Ir(CH2CHCH) adsorbed on Si-terminated IrSi(011) (axes b < a < c) carrying 2.5 preadsorbed Cl per nm², supercell area of 1.57 nm²; r2SCAN+rVV10//rev-vdW-DF2 (remark: the same calculation in rev-vdW-DF2 missed its lab check on clean surfaces); formation energy with Ir(s), CH4(g) and H2(g) as reference states 3.35 eV; adsorption energy relative to that on the clean surface (positive = destabilized) -0.05 eV
CH2CHC on Al-terminated Ni2Al3(10-11); rev-vdW-DF2 (remark: this method missed its lab check); E_f (vs. CH4(g), H2(g)) 2.66 eV
Rh(PF3)2 on Rh(100); rev-vdW-DF2 (remark: this method missed its lab check; a ligand is bound by another atom than usual); ΔE_f [Rh(s), HF(g), PH3(g), H2(g) reference] -5.44 eV
interstitial chlorine in amorphous indium zinc oxide (In:Zn = 2:1), for E_F at the CB minimum and ½Cl2 as the reservoir, at the position where Cl settles at charge -1 as chloride, with bond distances of 2.40 Å to Zn and of 2.62 and 2.68 Å to In; DFT (r2SCAN) (remark: a learned potential made the glass; not checked against measurements; one site in one model; includes a lasting rearrangement of the glass); energy of formation for charge state -1 -0.69 eV
SiCl3 adsorbed on Si-terminated PtSi(011) (axes b < a < c) carrying 5.1 preadsorbed Cl per nm², supercell area of 1.58 nm²; r2SCAN+rVV10//rev-vdW-DF2 (remark: the same calculation in rev-vdW-DF2 missed its lab check on clean surfaces; the surface itself rearranges; the layer rearranges into a higher form than its reference, and a lower one may exist); E_form (ref. HCl(g), SiH4(g), H2(g)) -2.14 eV; adsorption energy relative to that on the clean surface (positive = destabilized) 1.62 eV
near-interface hydrogen interstitial in HfO2/SiO2/strained Si0.75Ge0.25(001) (lattice-matched in plane to Si), 1.3 Å into the amorphous SiO2 from interface 1, the upper (001) face of Si0.75Ge0.25 against SiO2, bonded to 1 Si at charge +1, bonded to 1 Si at charge -1, Fermi level at the VBM of Si0.75Ge0.25, against H2 molecules; DFT (r2SCAN) (remark: one site in one model; its rebonding leaves an atom further out short of a bond; not checked against measurements); formation energy for a defect charge of 0 1.05 eV
nitrogen substituting for oxygen near the interface of amorphous HfO2 on amorphous In3GaZn2O8, 2.6 Å into the amorphous In3GaZn2O8 from interface 1, at a site bonded to 3 In + 1 Zn, Fermi level at the VBM of amorphous In3GaZn2O8, against N2 molecules and O2 molecules; DFT (r2SCAN) (remark: one site in one model; includes a wider rearrangement of the stack; not converged with the cell's size; its depth differs with its charge; not checked against measurements); formation energy for a defect charge of +5 0.66 eV; formation energy for a defect charge of +4 1.26 eV; formation energy for a defect charge of +3 2.38 eV
SiH3 adsorbed on the Ru(10-15) surface precovered with 5.9 × 10^14 Si atoms/cm², supercell area of 1.35 nm²; rev-vdW-DF2 (remark: this method missed its lab check on clean surfaces); E_f (vs. SiH4(g), H2(g)) -2.41 eV
near-interface Ge vacancy in SiO2/Si0.75Ge0.25(001) (Si0.75Ge0.25 pseudomorphic to Si), E_F at the VBM of Si0.75Ge0.25, vs. Ge, 6.1 Å into the Si0.75Ge0.25 from interface 2, site bonded to 1 Ge + 3 Si; hybrid DFT (HSE06) (remark: one site in one model; a nearby site is lower; a lower state of another sort isn't counted; not checked against measurements); formation energy for a defect charge of +1 3.86 eV; formation energy for a defect charge of 0 3.85 eV
oxygen interstitial (O_i) in low-density amorphous InGaZnO4, density 5.53 g/cc, site where the defect resides as a peroxide in charge state 0, first O coordinated by In (2.29, 2.29 Å), second O by In (2.12, 2.22, 2.31 Å), Fermi level at the conduction band minimum, relative to ½O2; DFT (r2SCAN) (remark: a learned potential made the glass; not checked against measurements, and a related check on crystals missed; one site in one model; a lower form exists); energy of formation for charge state -2 -0.98 eV
O vacancy near the interface of Hf0.5Zr0.5O2/SiO2 on Si(001), 3.6 Å into the amorphous Hf0.5Zr0.5O2 from interface 2, the first interface of SiO2 with Hf0.5Zr0.5O2, at a site bonded to 1 Hf + 3 Zr, Fermi level at the VBM of Si, against O2 molecules; HISS (remark: one site in one model; not checked against measurements); formation energy for a defect charge of 0 5.46 eV
Ni(CH2CHCH2)Cp adsorbed on Al/Ni-terminated NiAl(110) precovered with 10.7 H per nm², supercell area of 0.94 nm²; rev-vdW-DF2 (remark: this method missed its lab check on clean surfaces); formation energy relative to gaseous Ni(CH2CHCH2)Cp -0.56 eV; adsorption energy relative to that on the clean surface (positive = destabilized) 0.05 eV